DFT results

Calculations on monoclinic Li4Ag3AuS4 (C2/m) with PBEsol yield an εs of 9.2. With LDA, we obtain for BaCdOSe (P63mc) (remark: without LO-TO splitting) a highest phonon wavenumber at q = 0 (without LO–TO splitting) of 519 cm^-1. Calculations on Li4CuBr5 (R3m) with PET-OMat-S (machine-learned potential) yield a Voigt–Reuss–Hill shear modulus of 8.02 GPa, an isotropic Young's modulus in the Voigt–Reuss–Hill (VRH) scheme of 21.53 GPa, a C11 of 37.18 GPa, a C12 of 18.22 GPa, a C13 of 14.45 GPa and a C33 of 37.34 GPa. Calculations on KRbLaYTe4 (P2/m) with TASK (remark: doubtful) yield an electron effective mass m* of 0.63 m_e.